| formula | space group | system | theory | remark | result |
|---|---|---|---|---|---|
| Zr-Cu-Pd-Al compound ZrCuPdAl | F-43m | - | GGA-PBEsol | - | electronic DOS in a window of about ±0.2 eV centered on the Fermi energy 0.410 states/eV per atom; average electron speed at the Fermi level 4.358 10⁵ m/s; polycrystalline shear modulus in the Voigt-Reuss-Hill approximation 36.04 GPa; Young's modulus (Voigt–Reuss–Hill average) 100.3 GPa; direction-averaged Drude plasma frequency 3.734 eV; ρ_0λ averaged over transport directions 17.13 10⁻¹⁶ Ω m² |
| Sc-Nb-Mn compound ScNbMn2 | P4/mmm | - | rev-vdW-DF2 | - | net spin moment 0.33 μB per atom |
| Al-La-Zn-In compound AlLaZnIn2 | I-4m2 | - | HSE | doubtful: it includes the strain energy of another functional's geometry | formation energy per atom -0.38 eV per atom |
| In5GaAs2P2Sb2 | C2 | - | r2SCAN+rVV10 | doubtful: the gap is so narrow that the bands may be inverted | electron effective mass m* 0.02 m_e |
| TiTe (titanium telluride) | Pnma | - | PBEsol+DMFT | - | max. long-lived d moment (PM state) 0.259 μB; largest instantaneous d-shell magnetic moment 1.707 μB; effective mass enhancement 1.355 |
| InGa3P3Sb | Pm | - | optPBE-vdW | - | volume 24.7 Å3/atom |
| Re3S3Se2Te | P3m1 | - | r2SCAN+D3(BJ) | - | electronic DOS in a window of about ±0.2 eV centered on the Fermi energy 0.630 states/eV per atom; spin polarisation of the electronic states near the Fermi level 43.82 %; maximum atom-resolved spin moment 0.857 μB |
| Ta3Ru | Immm | - | PET-MAD-S 1.6 (machine-learned potential) | - | total-energy difference E − E_P4/mmm 5.70 meV/atom |
| LiAg3I4 (lithium silver iodide) | I-42m | - | r²SCAN | - | formation energy per atom -0.70 eV per atom |
| Zn4SSeTe2 | P3m1 | - | M08-HX | - | calculated lowest direct band-gap energy E_dir 3.951 eV |
| Ga4Se3S5 | P1 | under biaxial strain of +2.4% in the (001) plane | r²SCAN | - | lowest ω_opt(Γ) (< 0 if imaginary) 51.70 cm⁻¹; mean clamped-ion dielectric constant 6.174; long-wavelength refractive index n_∞ averaged over polarisation directions 2.485 |
| NbMo4Si (niobium molybdenum silicide) | Amm2 | -1% [001] uniaxial strain | GGA-PBEsol | - | lowest ω_opt(Γ) (< 0 if imaginary) 104.2 cm⁻¹ |